Calculated properties

At the PBE+D3(BJ) level, TaPtSe4 (space group C2/c) shows a mean separation ⟨d⟩ between platinum and its 6 closest neighbors of 2.565 Å.
According to DFT-PBEsol, PdSeS (space group No. 14) has an atomic volume of 20.2 A^3/atom.
In experiments on MoS2 (P63/mmc), the electron affinity is 4 eV. At the HSE06@PBE level, a sheet of 3R-molybdenum(IV) sulfide (space group No. 160) (2-layer-thick film) (remark: doubtful) shows an EA of 3.85 eV.
At the RPBE level, the (11-20) surface of ZnSiN2 (space group P3m1) (4.6 Å film) shows a computed bandgap energy of 1.19 eV.